When V2O3 (space group Pnma) (in the unit cell of Ti2O3) is calculated with PBE, the ⟨dNN⟩ is 2.014 Å and the ⟨dNN⟩ (V site, 7-fold coordination) is 2.101 Å.
We ran LDA on CaHfCo5Ni5 (space group Cmm2) (-1.2% uniaxial strain along [010]) and found that its longest Hf–neighbour distance in the first coordination sphere is 3.050 Å and its mean transverse strain ε_trans is 0.390 %.
We ran optB86b-vdW on AlBAs2 (space group Pmm2) and found that its average electron effective mass is 0.41 mₑ.
We ran SevenNet-l3i5 (machine-learned potential) on NaAlGa (space group P4/nmm) and found that its formation energy per atom is -0.1 eV/atom.
When HfZrS2Se2 (space group P3m1) is calculated with LDA, the volume per atom is 22 Å³ per atom.
When Sn5Si6 (space group C2/c) (at 6 GPa) is calculated with PBEsol, the unit-cell parameter a is 8.839 Å, the cell parameter along the b axis is 8.495 Å, the lattice parameter c is 11.69 Å, the ρ is 5.829 g/cm^3, the ⟨dNN⟩ is 2.539 Å and the smallest first-neighbour distance of tin is 2.683 Å.
We ran PBE on PbFe2SnO6 (space group R3) (+4.5% shear strain between [1-100] and [11-20]) and found that its ⟨dNN⟩ is 2.017 Å, its smallest first-neighbour distance of lead is 2.441 Å and its longest Pb–neighbour distance in the first coordination sphere is 2.644 Å.
When ScGaMgO4 (space group R3m) (+1.5% biaxial strain in the (10-10) plane) is calculated with PBE, the lattice parameter c is 25.71 Å, the ρ is 4.084 g/cm^3, the ⟨dNN⟩ is 1.996 Å, the smallest first-neighbour distance of oxygen is 1.921 Å, the longest O–neighbour distance in the first coordination sphere is 2.197 Å and the lattice strain Δd/d0 of the (10-10) planes is -1.372 %.
We ran MACE-MPA-0 (machine-learned potential) on Pb2RuTaO6 (space group P4/mmm) (uniaxial strain ∥ [001]: +2%) and found that its ΔE vs. the undeformed cell is 2.727 meV per atom and its uniaxial tensile stress (negative in compression) is 3.175 GPa.
When CdGeTe2 (space group I4/mcm) is calculated with rev-vdW-DF2, the calculated E_gap is 0.0 eV.
When orthorhombic BaTiO3 ((001)-plane biaxial strain: -0.8%) is calculated with PBE, the calculated direct band gap is 2.484 eV. In the lab, unstrained BaTiO3 (tetragonal, P4mm) shows a smallest direct gap of 3.13 eV (single crystal, 298 K, from k^2 extrapolation, optical absorption edge).
When GeBiSbSe4 (space group I-4m2) is calculated with SevenNet-0 (machine-learned potential) (remark: without LO-TO splitting), the highest Γ-point phonon frequency is 138 cm-1.
When Pt2Ge (space group P63/mmc) (at 3 GPa) is calculated with PBEsol, the dilatation ΔV/V is -1.566 %.
We ran PBE+U on Pb2HfTiO6 (space group Pmm2) ((001)-plane biaxial strain: -1.6%) and found that its average electron effective mass is 0.33 mₑ.
When Co4InTl (space group P-6m2) is calculated with LDA, the density of states within about 0.2 eV of the Fermi energy is 1.812 states/eV per atom, the spin polarization near the Fermi level is -66.90 % and the maximum atom-resolved spin moment is 1.291 μB.
We ran PET-OMat-S (machine-learned potential) on BaZrPb6 (space group P4/mmm) and found that its volume per atom is 31 Å³ per atom.